{"formula": "ZrNbSe₄", "sg": "I4̄m2", "case": "-1% uniaxial strain along [001]", "xc": "PET-OMAD-S (machine-learned potential)", "volume [Å³/atom]": 22.6}
{"formula": "Hg5S2Se2Te", "sg": "I-4m2", "xc": "PBEsol", "volume [Å³/atom]": 28.4}
{"formula": "HfNiCuAl", "sg": "F4̄3m", "xc": "r2SCAN", "volume [Å³/atom]": 14.2}
{"formula": "NaRb2TlBr6", "sg": "R-3", "xc": "PBEsol", "volume [Å³/atom]": 33.8}
{"formula": "Zr₂Fe₂Al", "sg": "C2/m", "xc": "r2SCAN", "volume [Å³/atom]": 16.1}
{"formula": "Ag₄CaP₂", "sg": "R3̄m", "xc": "LDA", "volume [Å³/atom]": 17.6}
{"formula": "NbPt", "sg": "P4/mmm", "xc": "LDA", "volume [Å³/atom]": 15.8}
{"formula": "TiIr₂Al", "sg": "I4/mmm", "xc": "r2SCAN+SOC", "volume [Å³/atom]": 14.2}